First-principles data

RPBE ΔSCF on r²SCAN+rVV10 geometries run on clean Ir(111), surface Ir atom (bonded to 9 Ir, and to I of the adsorbate; level with the adsorbate-free surface's top heavy atom; one of 6 alike) beside reacted HfI4 (split into HfI3 (on Ir) and I (on Ir)), coverage 0.98 × 10¹⁴ cm⁻² (remark: its lab check passed, but had no case like this; other products may be lower) finished: Fermi-referenced Ir 4f7/2 XPS binding energy calibrated to a single measured peak = 60.50 eV, Ir 4f7/2 core-level shift with respect to the substrate line = -0.31 eV